{"compound": "RbHoSe₂(0001) [R3̄m]/CdSe(101̄0) [P6₃mc] interface", "method": "r2SCAN+rVV10 with HSE06 band edges", "remark": "4f levels left out", "band offset VBM(film) − VBM(substrate) [eV]": 1.80, "band offset CBM(film) − CBM(substrate) [eV]": 2.90}
{"compound": "BN(110) [F4̄3m]/InAs(110) [F4̄3m] stack", "method": "r2SCAN+rVV10", "work per unit area to separate the interface into two free surfaces [J m⁻²]": 0.39, "minimum atom–atom distance between film and substrate [Å]": 2.29, "interface dipole [eV]": 0.86}
{"compound": "Si-site C at the interface of TiSi₂(111) (C54 structure) with silicon (001)", "system": "0.56×10¹⁴ per cm²", "method": "r2SCAN meta-GGA", "remark": "another sort of site lies lower; an idealized interface; this method failed its lab check", "dopant segregation energy (interface minus Si bulk) [eV]": -1.07, "interface segregation energy relative to bulk C54-TiSi₂ [eV]": -2.64, "dopant-induced shift of the electron Schottky barrier [eV]": 0.00}
{"compound": "Mo₂N(101) [I4₁/amd]/Li₂AgSb(110) [F4̄3m] stack", "method": "r2SCAN+rVV10 with HSE06 band edges", "remark": "this method failed a lab check: a barrier's change between two metals on one substrate", "Ec − EF at the interface [eV]": 0.98, "EF − Ev at the interface [eV]": -0.31}
{"compound": "VSb₂/β-Ga₂O₃(100) Schottky junction", "method": "r2SCAN with HSE06 band edges", "remark": "this method failed its lab check", "Ec − EF at the interface [eV]": 0.98, "EF − Ev at the interface [eV]": 3.20}
{"compound": "Pnma YAlO3(110) on P63/mmc Ti(0001), which rearranged", "method": "r2SCAN+rVV10", "remark": "this method missed its lab check", "static relative permittivity of the film normal to the interface": 16.1}
{"compound": "TaRu/H-terminated diamond(111) Schottky junction", "method": "r2SCAN with HSE06 band edges", "remark": "this method failed its lab check", "Ec − EF at the interface [eV]": 4.05, "EF − Ev at the interface [eV]": 1.24}
{"compound": "RuSi(110) [P2₁3]/GaAs(110) [F4̄3m] interface", "method": "r2SCAN+rVV10 with HSE06 band edges", "band offset VBM(film) − VBM(substrate) [eV]": 0.59, "band offset CBM(film) − CBM(substrate) [eV]": -0.02}
{"compound": "interface of β-AlGaO₃ with β-Ga₁.₅Al₀.₅O₃ on β-Ga₂O₃(010)", "method": "a dielectric-dependent hybrid + SOC", "band offset CBM(second layer) − CBM(first layer) [eV]": -0.598, "calculated band gap of the first layer [eV]": 6.116, "calculated band gap of the second layer [eV]": 5.440}
{"compound": "YSi₂(101̄1) [P6/mmm]/CaMg₂N₂(0001) [P3̄m1] stack", "method": "r2SCAN+rVV10 with HSE06 band edges", "remark": "this method failed a lab check: a barrier's change between two metals on one substrate", "Ec − EF at the interface [eV]": 2.27, "EF − Ev at the interface [eV]": 1.03}
{"compound": "Ga₂Te₅(121) [I4/m]/CdSnAs₂(100) [I4̄2d] stack", "method": "r2SCAN+rVV10", "work per unit area to separate the interface into two free surfaces [J m⁻²]": 0.47, "minimum atom–atom distance between film and substrate [Å]": 2.41, "interface dipole [eV]": 0.41}
{"compound": "InSb(110) [F4̄3m]/CuInTe₂(110) [I4̄2d] interface", "method": "r2SCAN+rVV10 with HSE06 band edges", "band offset VBM(film) − VBM(substrate) [eV]": 0.38, "band offset CBM(film) − CBM(substrate) [eV]": -0.36}
{"compound": "SrMg(100) [Pm3̄m]/Cu₂CdGeSe₄(001) [I4̄2m] stack", "method": "r2SCAN+rVV10 with HSE06 band edges", "remark": "this method failed a lab check: a barrier's change between two metals on one substrate", "Ec − EF at the interface [eV]": 0.44, "EF − Ev at the interface [eV]": 0.39}
{"compound": "AlInN₂(100) [Pmc2₁] [wurtzite (11-20)]/PbI₂(0001) [P6₃mc] [4H polytype] stack", "method": "r2SCAN+rVV10", "work per unit area to separate the interface into two free surfaces [J m⁻²]": 0.37, "minimum atom–atom distance between film and substrate [Å]": 2.36, "interface dipole [eV]": 0.35}
{"compound": "Si₃Ge(112) [P4̄m2] [diamond structure (110)]/AlP(110) [F4̄3m] interface", "method": "HSE06 hybrid DFT", "remark": "not checked against measurements", "band offset VBM(film) − VBM(substrate) [eV]": 1.34, "band offset CBM(film) − CBM(substrate) [eV]": -0.08}
{"compound": "4H-SiC–a-Si₀.₇Nd₀.₃O₁.₈₅ interface", "method": "r2SCAN meta-GGA", "remark": "a learned potential made the glass", "gate insulator density ρ_ins [g/cm^3]": 3.739, "electronic dielectric constant of the gate insulator": 2.708}